{"compound": "AgAlSiS4", "space_group": "I-4", "system": "Ni substituting for Al, 1 in 5", "method": "GGA-PBEsol", "substitution energy [eV]": 3.06}
{"compound": "Ti6GaC", "space_group": "R-3", "method": "PET-OMat-S (machine-learned potential)", "remark": "without LO-TO splitting", "highest zone-center phonon frequency [cm⁻¹]": 649}
{"compound": "Au2HgSiSTe3", "space_group": "Cm", "method": "r²SCAN", "remark": "doubtful", "mean electron effective mass [electron masses]": 0.25}
{"compound": "Nb2V2C3", "space_group": "C2/m", "system": "Cr substituting for V, 10% Cr", "method": "HSE", "density of states within about 0.4 eV of the Fermi level [states/eV per atom]": 0.359}
{"compound": "Ag2SnTe3", "space_group": "Fdd2", "method": "PET-OMat-S (machine-learned potential)", "remark": "without LO-TO splitting", "highest zone-center phonon frequency [cm⁻¹]": 177}
{"compound": "LiMgBN2(100) surface", "space_group": "I-4m2", "system": "slab thickness = 11.3 Å", "method": "HSE", "electron affinity [eV]": 1.88}
{"compound": "ordered Hg0.6Zn0.4Se", "space_group": "Cm", "system": "Bi-on-Hg substitution (Bi_Hg) (site 2 of 3), 1 of 9 replaced", "method": "r²SCAN", "lattice constant a [Å]": 14.13, "lattice constant b [Å]": 4.189, "lattice constant c [Å]": 10.31, "mean distance from the doped site to its 4 nearest neighbours [Å]": 2.859, "change in volume per atom [%]": 1.700}
{"compound": "D019 MoCo3", "method": "GGA-PBEsol", "density of states within about 0.4 eV of the Fermi level [states/eV per atom]": 0.907, "spin polarisation near the Fermi level [%]": -1.27, "largest spin moment on one atom [μB]": 0.315}
{"compound": "Nb3In", "space_group": "Pm-3n", "system": "Ti substituting for In, 1 in 8", "method": "HSE", "density of states within about 0.4 eV of the Fermi level [states/eV per atom]": 0.925}
{"compound": "Ba3YSb3", "space_group": "C2/c", "system": "neutral vacant Sb site (Va_Sb) (next to 2 Y), 28-atom supercell", "method": "r2SCAN+SOC", "calculated widest gap near the Fermi level [eV]": 0.365, "calculated gap between filled and empty levels [eV]": 0.000}
{"compound": "Bi4Sb2SeTe8", "system": "neutral vacant Bi site (Va_Bi) (next to 2 Se and 4 Te) in a sheet, 30-atom supercell, referenced to the pure elements", "method": "LDA", "remark": "doubtful: it includes the strain energy of another functional's geometry", "formation energy [eV]": 2.31}
{"compound": "ordered Rb0.5K1.5AuP", "space_group": "Pm", "system": "neutral vacant Rb site (Va_Rb), 32-atom supercell, referenced to the pure elements", "method": "r2SCAN+D3(BJ)", "formation energy [eV]": 1.51}
{"compound": "TiNbMoGa", "space_group": "P4mm", "system": "neutral Nb on the Ti site (Nb_Ti), 32-atom supercell", "method": "r²SCAN", "mean outward shift of the defect site's first shell of neighbours [Å]": 0.012, "largest shift of a host atom [Å]": 0.030}
{"compound": "Sr3In7Ga4", "space_group": "P-1", "system": "Hg-on-In substitution (Hg_In) (5-fold site), 1 of 14 replaced", "method": "GGA-PBEsol", "substitution energy [eV]": -0.19}
{"compound": "LaY3Sc4Pt8", "space_group": "I4/mmm", "method": "r²SCAN", "density [g/cm³]": 11.23, "mean distance to the nearest neighbour [Å]": 2.869, "lattice constant a [Å]": 6.808, "lattice constant c [Å]": 13.69, "mean distance from Y to its 14 nearest neighbours [Å]": 3.205, "mean distance from La to its 14 nearest neighbours [Å]": 3.245}
{"compound": "Pd12CuIn3", "space_group": "P4/mmm", "system": "Cd substituting for In (site 1 of 2), 1 in 6", "method": "r2SCAN+D3(BJ)-ATM+SOC", "substitution energy [eV]": 0.83}